PBEsol run on Al1 In2 Sb3 (space group I-4m2, No. 119), constrained to the In2GaSb3 lattice finished: mean distance to the nearest neighbour = 2.747 Å, mean distance from the Al site to its 4 nearest neighbours = 2.693 Å
rev-vdW-DF2 run on B1 N1 (space group P-6m2, No. 187), -2.4% biaxial strain in (0001), no Poisson relaxation finished: mean distance to the nearest neighbour = 1.415 Å, shortest distance from B to its first shell of neighbours = 1.415 Å, longest distance from B to its first shell of neighbours = 1.415 Å
PBE run on Ag2 Pd1 Sn1 (space group Pm, No. 6), constrained to the Ag2NiSn lattice finished: mean distance to the nearest neighbour = 2.733 Å, mean distance from the Pd site to its first shell of neighbours = 2.855 Å
PBEsol run on Au1 Cu2 Ti1 (space group P4/mmm, No. 123), -3% biaxial strain in (001), no Poisson relaxation finished: mean distance to the nearest neighbour = 2.572 Å, shortest distance from Ti to its first shell of neighbours = 2.561 Å, longest distance from Ti to its first shell of neighbours = 3.050 Å
PBEsol run on VNbO4 (space group P-4m2), on the lattice of ScNbO4 finished: mean distance to the nearest neighbour = 1.974 Å, mean distance from the V site to its 4 nearest neighbours = 1.988 Å
PBE run on α-Si3N4 (space group P31c), +2.4% uniaxial strain along [11-20], other dimensions held finished: mean distance to the nearest neighbour = 1.756 Å, shortest distance from N to its first shell of neighbours = 1.746 Å, longest distance from N to its first shell of neighbours = 1.781 Å
r2SCAN+D3(BJ) run on AsI3 (space group R-3), at 4 GPa (remark: doubtful) finished: mean distance to the nearest neighbour = 2.779 Å, shortest distance from As to its first shell of neighbours = 2.779 Å, longest distance from As to its first shell of neighbours = 2.855 Å
PBE run on Fe1 O3 V1 (space group R3, No. 146), constrained to the CrFeO3 lattice finished: mean distance to the nearest neighbour = 1.948 Å, mean distance from the V site to its 6 nearest neighbours = 1.982 Å
PBEsol run on Ca2 H6 Os1 (space group Fm-3m, No. 225), constrained to the Sr2OsH6 lattice finished: mean distance to the nearest neighbour = 1.940 Å, mean distance from the Ca site to its 12 nearest neighbours = 2.675 Å
PBEsol run on Mo1 Si4 W1 (space group P2, No. 3), +4.5% strain along [100], no Poisson relaxation finished: mean distance to the nearest neighbour = 2.566 Å, shortest distance from Si to its first shell of neighbours = 2.554 Å, longest distance from Si to its first shell of neighbours = 2.757 Å
PBEsol run on rutile HfO2 (space group P42/mnm, No. 136) (remark: doubtful) finished: mean distance to the nearest neighbour = 2.076 Å, lattice constant a = 4.811 Å, mean distance from the Hf site to its 6 nearest neighbours = 2.077 Å
PBE run on Ba2ZrHfO6 (space group Fm-3m), on the lattice of Ba2ZrTiO6 finished: mean distance to the nearest neighbour = 2.226 Å, mean distance from the Hf site to its 6 nearest neighbours = 2.052 Å
PBEsol run on Y2TeO6 (space group R-3), on the lattice of La2TeO6 finished: mean distance to the nearest neighbour = 1.989 Å, mean distance from the Y site to its 3 nearest neighbours = 2.216 Å
PBE run on Mg1 Mn1 S2 (space group C2/m, No. 12), shear strain of +1.5% between the [001] and [010] directions finished: mean distance to the nearest neighbour = 2.441 Å, shortest distance from Mn to its first shell of neighbours = 2.397 Å, longest distance from Mn to its first shell of neighbours = 2.581 Å
r2SCAN run on MgSiAs2O8 (space group Amm2), on the lattice of MgSiP2O8 finished: mean distance to the nearest neighbour = 1.694 Å, mean distance from the As site to its 4 nearest neighbours = 1.679 Å
PBE run on O9 Pb3 Ti2 Zr1 (space group Cmm2, No. 35), shear strain of +2.25% between the [010] and [100] directions finished: mean distance to the nearest neighbour = 2.016 Å, shortest distance from Pb to its first shell of neighbours = 2.479 Å, longest distance from Pb to its first shell of neighbours = 2.905 Å
PBE run on ScInN2 (space group P-3m1), +2.4% uniaxial strain along [0001], other dimensions held finished: mean distance to the nearest neighbour = 2.315 Å, shortest distance from N to its first shell of neighbours = 2.276 Å, longest distance from N to its first shell of neighbours = 2.361 Å
PBEsol run on O4 Ti1 V1 (space group Pc, No. 7), -2.25% strain along [010], no Poisson relaxation (remark: doubtful: the cell's symmetry or starting geometry may have kept it from a lower structure) finished: mean distance to the nearest neighbour = 1.901 Å, shortest distance from Ti to its first shell of neighbours = 1.935 Å, longest distance from Ti to its first shell of neighbours = 1.960 Å
rev-vdW-DF2 run on Ge1 S4 Sn1 (space group P-3m1, No. 164), constrained to the SnGeSe4 lattice finished: mean distance to the nearest neighbour = 2.580 Å, mean distance from the S site to its 3 nearest neighbours = 2.580 Å
PBE run on Ce1 Ga2 O6 Pb1 (space group R32, No. 155), -2.25% strain along [0001], no Poisson relaxation finished: mean distance to the nearest neighbour = 2.064 Å, shortest distance from Ga to its first shell of neighbours = 1.972 Å, longest distance from Ga to its first shell of neighbours = 2.036 Å
LDA run on Hg1 Pd2 Sc1 (space group Fm-3m, No. 225), constrained to the Pd2AuHg lattice finished: mean distance to the nearest neighbour = 2.751 Å, mean distance from the Sc site to its 8 nearest neighbours = 2.751 Å
PBEsol run on HfS2, sheet, +1.5% uniaxial strain in its plane, at right angles to a shortest lattice vector finished: mean distance to the nearest neighbour = 2.534 Å, height between the outermost atoms = 2.880 Å, shortest distance from Hf to its first shell of neighbours = 2.534 Å, longest distance from Hf to its first shell of neighbours = 2.546 Å, transverse strain in the plane = -0.259 %
r2SCAN run on Pb2SbBr (space group P3m1), +1.5% biaxial strain in the (0001) plane, other dimensions held finished: mean distance to the nearest neighbour = 3.116 Å, shortest distance from Br to its first shell of neighbours = 3.153 Å, longest distance from Br to its first shell of neighbours = 3.594 Å
PBEsol run on wurtzite CdS (space group P63mc), +6.75% shear strain between [0001] and [1-100] finished: mean distance to the nearest neighbour = 2.519 Å, shortest distance from S to its first shell of neighbours = 2.519 Å, longest distance from S to its first shell of neighbours = 2.530 Å
PBEsol run on CaZr4O8 (space group R-3m), on the lattice of CaTi4O8 finished: mean distance to the nearest neighbour = 2.091 Å, mean distance from the Zr site to its 6 nearest neighbours = 2.085 Å
PBEsol run on In2 La1 Lu1 O6 (space group R32, No. 155), constrained to the LaBiIn2O6 lattice finished: mean distance to the nearest neighbour = 2.169 Å, mean distance from the Lu site to its 3 nearest neighbours = 2.153 Å
PBE run on Li1 Mg1 (space group Pm-3m, No. 221), constrained to the MgAg lattice finished: mean distance to the nearest neighbour = 2.887 Å, mean distance from the Li site to its 8 nearest neighbours = 2.887 Å
PBE run on Ge1 Se1, two-dimensional crystal, biaxially strained in plane by -1% finished: mean distance to the nearest neighbour = 2.545 Å, height between the outermost atoms = 2.637 Å, shortest distance from Se to its first shell of neighbours = 2.545 Å, longest distance from Se to its first shell of neighbours = 2.657 Å
PBEsol run on Ga1 O3 Sc1 (space group R3c, No. 161), constrained to the ScAlO3 lattice finished: mean distance to the nearest neighbour = 1.913 Å, mean distance from the Ga site to its 6 nearest neighbours = 1.955 Å
PBEsol run on Ca2 Fe1 Mo1 O6 (space group P21/c, No. 14), +3% biaxial strain in (010), no Poisson relaxation (remark: doubtful) finished: mean distance to the nearest neighbour = 2.042 Å, shortest distance from O to its first shell of neighbours = 1.948 Å, longest distance from O to its first shell of neighbours = 1.981 Å
r2SCAN run on Ba1 O6 Sr1 Zr2 (space group P4/mmm, No. 123), +3.6% biaxial strain in (001), no Poisson relaxation finished: mean distance to the nearest neighbour = 2.298 Å, shortest distance from Sr to its first shell of neighbours = 2.974 Å, longest distance from Sr to its first shell of neighbours = 3.061 Å
PBE run on La1 O3 Y1 (space group P3m1, No. 156), -3.6% biaxial strain in (11-20), no Poisson relaxation finished: mean distance to the nearest neighbour = 2.288 Å, shortest distance from Y to its first shell of neighbours = 2.199 Å, longest distance from Y to its first shell of neighbours = 2.211 Å